DFT results

[r2SCAN+rVV10] LiCl5 in Cm: average atomic basin volume of lithium from Bader analysis = 3.7 Å3, average atomic basin volume of chlorine from Bader analysis = 28.5 Å3
[DFT (r2SCAN)] TiCu3Au4 in Pmma: average atomic basin volume of titanium from Bader analysis = 9.6 Å3, average atomic basin volume of copper from Bader analysis = 11.5 Å3, average atomic basin volume of gold from Bader analysis = 19.1 Å3
[r2SCAN+U] Ni4Nb2O9 in Pbcn: average atomic basin volume of nickel from Bader analysis = 8.6 Å3, average atomic basin volume of niobium from Bader analysis = 9.3 Å3, average atomic basin volume of oxygen from Bader analysis = 11.8 Å3
[DFT (r2SCAN)] CrPd9Al2 in P4/mmm: average atomic basin volume of chromium from Bader analysis = 10.7 Å3, average atomic basin volume of palladium from Bader analysis = 16.6 Å3, average atomic basin volume of aluminum from Bader analysis = 7.3 Å3
[r2SCAN+rVV10] K2Hg3Ge2Se8 in Aea2: average atomic basin volume of potassium from Bader analysis = 21.2 Å3, average atomic basin volume of mercury from Bader analysis = 26.5 Å3, average atomic basin volume of germanium from Bader analysis = 15.2 Å3, average atomic basin volume of selenium from Bader analysis = 34.3 Å3
[DFT (r2SCAN)] CuScSnS3 in P21/m: average atomic basin volume of copper from Bader analysis = 12.0 Å3, average atomic basin volume of scandium from Bader analysis = 10.2 Å3, average atomic basin volume of tin from Bader analysis = 21.7 Å3, average atomic basin volume of sulfur from Bader analysis = 25.8 Å3
[DFT (r2SCAN)] Y2Cu5Ga5 in Pmmm: average atomic basin volume of yttrium from Bader analysis = 16.2 Å3, average atomic basin volume of copper from Bader analysis = 15.6 Å3, average atomic basin volume of gallium from Bader analysis = 16.3 Å3
[DFT (r2SCAN)] HfZrNi in Cm: average atomic basin volume of hafnium from Bader analysis = 18.8 Å3, average atomic basin volume of zirconium from Bader analysis = 17.6 Å3, average atomic basin volume of nickel from Bader analysis = 19.0 Å3
[DFT (r2SCAN)] CaYRhGe2 in C2/m: average atomic basin volume of calcium from Bader analysis = 13.3 Å3, average atomic basin volume of yttrium from Bader analysis = 17.0 Å3, average atomic basin volume of rhodium from Bader analysis = 24.0 Å3, average atomic basin volume of germanium from Bader analysis = 25.4 Å3
[DFT (r2SCAN)] CeNiGe in P63/mmc: average atomic basin volume of cerium from Bader analysis = 20.0 Å3, average atomic basin volume of nickel from Bader analysis = 16.4 Å3, average atomic basin volume of germanium from Bader analysis = 21.4 Å3
[r2SCAN+rVV10] K3Na2InBr6 in C2/m: average atomic basin volume of potassium from Bader analysis = 21.6 Å3, average atomic basin volume of sodium from Bader analysis = 10.3 Å3, average atomic basin volume of indium from Bader analysis = 30.6 Å3, average atomic basin volume of bromine from Bader analysis = 44.6 Å3
[DFT (r2SCAN)] TiMn6Al6 in Imm2: average atomic basin volume of titanium from Bader analysis = 12.7 Å3, average atomic basin volume of manganese from Bader analysis = 16.4 Å3, average atomic basin volume of aluminum from Bader analysis = 13.2 Å3
[DFT (r2SCAN)] cubic spinel Zn2GeO4 in Fd-3m: average atomic basin volume of zinc from Bader analysis = 8.3 Å3, average atomic basin volume of germanium from Bader analysis = 7.9 Å3, average atomic basin volume of oxygen from Bader analysis = 11.9 Å3
[DFT (r2SCAN)] Pt6GaSn in P4/mmm: average atomic basin volume of platinum from Bader analysis = 16.9 Å3, average atomic basin volume of gallium from Bader analysis = 10.3 Å3, average atomic basin volume of tin from Bader analysis = 13.4 Å3
[r2SCAN+rVV10] KErTe2 in R-3m: average atomic basin volume of potassium from Bader analysis = 22.1 Å3, average atomic basin volume of erbium from Bader analysis = 17.1 Å3, average atomic basin volume of tellurium from Bader analysis = 48.9 Å3
[r2SCAN+U] Li4Ni5Co3O16 in Cm: average atomic basin volume of lithium from Bader analysis = 2.8 Å3, average atomic basin volume of nickel from Bader analysis = 7.6 Å3, average atomic basin volume of cobalt from Bader analysis = 6.7 Å3, average atomic basin volume of oxygen from Bader analysis = 11.5 Å3